When C20H22CdN8O6 (space group P-1, no. 2) is calculated with r²SCAN+rVV10, the elastic constant (C45) is 0.0 GPa, the elastic constant (C46) is -1.9 GPa and the elastic constant (C56) is -0.7 GPa.

We ran r2SCAN on MnCo3Si4 (space group R3, no. 146) and found that its elastic constant (C11) is 413 GPa, its elastic constant (C12) is 135 GPa, its elastic constant (C13) is 135 GPa, its elastic constant (C33) is 425 GPa, its elastic constant (C44) is 140 GPa and its elastic constant (C14) is -10.6 GPa.

When Ta3GeB (space group Cmcm, no. 63) is calculated with r2SCAN, the elastic constant (C44) is 124 GPa, the elastic constant (C55) is 133 GPa and the elastic constant (C66) is 163 GPa.

When La2Rh3Zn (space group R-3m, no. 166) is calculated with r2SCAN, the elastic constant (C11) is 170 GPa, the elastic constant (C12) is 66.5 GPa, the elastic constant (C13) is 94.6 GPa, the elastic constant (C33) is 219 GPa, the elastic constant (C44) is 22.8 GPa and the elastic constant (C14) is 9.7 GPa.